Simulation summary

* orthorhombic Tc3GaAl2Si3 (space group Pmmn, no. 59), (013) surface: DFT-r2SCAN (remark: may be polar) surface energy 2.13 J/m2
* monoclinic actinium sesquioxide (Ac2O3) (space group C2/m, no. 12), (201) surface: DFT-PBEsol surface energy 0.76 J/m2
* monoclinic strontium monoaluminate (SrAl2O4) (space group C2, no. 5), (10-1) surface: DFT-r2SCAN surface energy 1.56 J/m2
* monoclinic ordered Sn0.125Ge0.875B3 (space group Cm, no. 8), (010) surface: DFT-r2SCAN surface energy 1.69 J/m2
* rhombohedral BaSr3In5Ga3Ge15 (space group R3, no. 146), (10-11) surface: DFT-r2SCAN (remark: may be polar) surface energy 0.71 J/m2
* V6ReFe3 (space group R-3m), (10-14) surface: DFT-r2SCAN surface energy 2.90 J/m2
* BeB2S4 (space group I-4), (100) surface: DFT-r2SCAN surface energy 0.68 J/m2
* MgNb2O6 (space group P42/mnm), (100) surface: DFT-r2SCAN surface energy 1.04 J/m2
* tetragonal Li2CaTiO4 (space group I-42m, no. 121), (101) surface: DFT-r2SCAN surface energy 1.03 J/m2
* Hf5Mo3O (space group P4/mmm), (111) surface: DFT-PBEsol (remark: perhaps lowered by a distortion) surface energy 2.21 J/m2
* tetragonal PdPtS2 (space group P42/m, no. 84), (120) surface: DFT-r2SCAN (remark: may be polar) surface energy 0.98 J/m2
* orthorhombic Hf3CoIr2Bi3 (space group Imm2, no. 44), (010) surface, non-spin-polarized: DFT-r2SCAN surface energy 1.49 J/m2
* monoclinic MgSi4(CN2)3N4 (space group P2, no. 3), (10-1) surface: DFT-r2SCAN surface energy 1.30 J/m2
* orthorhombic Mg2GaSbN4 (space group Pmn21, no. 31), (001) surface: DFT-r2SCAN (remark: may be polar) surface energy 1.54 J/m2
* tetragonal Pd5AgHg2 (space group I4/mmm, no. 139), (110) surface: DFT-r2SCAN surface energy 1.26 J/m2
* monoclinic CrSiP2ON5 (space group Cm, no. 8), (20-1) surface: DFT-r2SCAN (remark: may be polar) surface energy 2.45 J/m2
* CoNiBe2 (space group Pmc21), (120) surface: DFT-r2SCAN surface energy 2.46 J/m2
* monoclinic MgIrSbS3 (space group P21, no. 4), (102) surface: r²SCAN+rVV10 surface energy 0.89 J/m2
* PtTe4 (space group P4/m), (210) surface: r²SCAN+rVV10 surface energy 0.30 J/m2
* tetragonal Cs2MgHfO4 (space group I-4, no. 82), (100) surface: DFT-r2SCAN (remark: may be polar) surface energy 1.61 J/m2
* Fe8Co7Ni (space group R3m), (10-11) surface: DFT-r2SCAN surface energy 2.81 J/m2
* triclinic potassium orthostannate (K4SnO4) (space group P-1, no. 2), (101) surface: DFT-r2SCAN surface energy 0.40 J/m2
* ScIn3Ti2Se10 (space group C2/m), (131) surface: r²SCAN+rVV10 surface energy 0.43 J/m2
* tetragonal Cs2InSe2I (space group I-4m2, no. 119), (112) surface: r²SCAN+rVV10 surface energy 0.34 J/m2
* (B3P4H16)(BF4) (space group P21/m), (10-1) surface: r²SCAN+rVV10 (remark: perhaps lowered by a distortion) surface energy 0.16 J/m2
* triclinic C10H17 (space group P-1, no. 2), (111) surface: r²SCAN+rVV10 surface energy 0.10 J/m2
* α-GeTe (space group R3m), (01-12) surface: DFT-r2SCAN surface energy 0.22 J/m2
* monoclinic ordered Mg0.5Zn0.5Sb2 (space group P21/c, no. 14), (001) surface: r²SCAN+rVV10 surface energy 0.44 J/m2
* orthorhombic ordered Sb2Te0.5S2.5 (space group Pmn21, no. 31), (010) surface: r²SCAN+D4 surface energy 0.14 J/m2
* cubic ordered Ta0.75Nb0.25 (space group Pm-3n, no. 223), (111) surface: DFT-r2SCAN surface energy 2.60 J/m2
* trigonal Zn3HfTi2N6 (space group P3m1, no. 156), (11-20) surface: DFT-PBEsol surface energy 1.50 J/m2
* YTiTaO6 (space group P21/c), (131) surface: DFT-r2SCAN surface energy 1.21 J/m2